First-principles data

monoclinic SnGe2N4 (space group P21/m, #11), under biaxial strain of -1.5% in the (100) plane, other dimensions fixed
functional: GGA-PBEsol
elastic strain energy: 7.645 meV atom⁻¹
avg. in-plane stress (+ = tension): -5.832 GPa

trigonal Sn2GeSe3 (space group P-3m1, #164)
functional: r²SCAN
remark: doubtful: it includes the strain energy of another functional's geometry
heat of formation: -0.3 eV per atom

orthorhombic Pt3PdSi4 (space group Amm2, #38), +2% [010] uniaxial strain
functional: MACE-MPA-0 (machine-learned potential)
elastic strain energy: 2.085 meV atom⁻¹
uniaxial stress σ (positive in tension): 2.338 GPa

CuMnO2 (space group P-1), +3% biaxial strain in the (001) plane
functional: GGA-PBEsol
remark: doubtful
hole effective mass (harmonic mean over directions): 3.142 mₑ

rhombohedral ZnMgO2 (space group R-3m, #166), +3% [11-20] uniaxial strain
functional: GGA-PBEsol
elastic strain energy: 5.950 meV atom⁻¹
uniaxial stress σ (positive in tension): 6.687 GPa

tetragonal MnZr5Sb9 (space group P4/n, #85)
functional: GGA-PBE
largest single-site spin moment (m_max): 3.310 μB

LaAg3Si2 (space group P6/mmm)
functional: GGA-PBEsol
heat of formation: -0.2 eV per atom

PdCo3 (space group R-3m), -0.75% biaxial strain in the (0001) plane
functional: MEAM (force field)
atomic volume: 12 Å³ per atom

orthorhombic Ni3Ir3WTi (space group Pmm2, #25)
functional: GGA-PBE
density of states N(E) averaged over approximately EF ± 0.2 eV: 0.576 states/eV per atom

tetragonal Zn3MgO4 (space group P-4m2, #115), +1.5% [110] uniaxial strain
functional: MACE-MPA-0 (machine-learned potential)
atomic volume: 12 Å³ per atom

Cd2SeTe (space group P3m1)
functional: GLLB-SC
calculated smallest direct gap: 0.725 eV

anatase TiO2 (space group I41/amd)
functional: GW (G0W0 from PBE)
calculated smallest direct gap: 3.954 eV
measured: smallest direct gap = 3.5 eV (anatase)

cubic LAO (space group Pm-3m, #221)
functional: GGA-PBEsol
remark: doubtful
hole effective mass (harmonic mean over directions): 0.892 mₑ

hexagonal Fe4Zr3Sb2 (space group P-62m, #189), uniaxial ε_[11-20] = +4.5%, ε⊥ = 0
functional: SCAN
remark: doubtful: the average over energy may be far from the value at the Fermi level itself, and can even change the other way
density of states N(E) averaged over approximately EF ± 0.2 eV: 0.775 states/eV per atom

cubic SiTi (space group Fm-3m, #225), -0.5% (001) biaxial strain
functional: GGA-PBEsol
lowest ω_opt(Γ) (< 0 if imaginary): 405.7 1/cm

orthorhombic PtSi (space group Pnma), -2.25% biaxial strain in the (010) plane
functional: revTPSS
calculated VBM–CBM gap: 0.0 eV
measured: unstrained PtSi (B31, Pnma): band gap = 0 eV (a metal, no gap)